Crystal  Space group  Case  Theory  Calculated E<sub>gap</sub> [eV]
ordered AlP<sub>0.5</sub>As<sub>0.5</sub>  R3m, no. 160  +0.75% uniaxial strain along [11-20]  HSE06@PBE  2.1
TaW3Mo2  Amm2  +2.25% shear strain between [100] and [001]  DFT (r2SCAN)  0.0
ZrSiGe2  P-4m2  -  DFT (LDA)  0.0
Mo<sub>2</sub>RuN<sub>3</sub> (molybdenum ruthenium nitride)  Cmc2<sub>1</sub>, no. 36  -  DFT (PBEsol)  0.0